First-principles data

the reaction of gaseous SiH₂(CH₃)(N(CH₃)₂) with SiH₄ to give SiH₃N(CH₃)₂ and SiH₃CH₃ was studied in ωB97M-V//ωB97X-D3(BJ), where its Eckart-barrier tunneling enhancement factor at the highest saddle point at 100 °C equals 1.2, its Eckart-barrier tunneling enhancement factor at the highest saddle point at 200 °C equals 1.1, its Eckart-barrier tunneling enhancement factor at the highest saddle point at 300 °C equals 1.1 and its Eckart-barrier tunneling enhancement factor at the highest saddle point at 400 °C equals 1.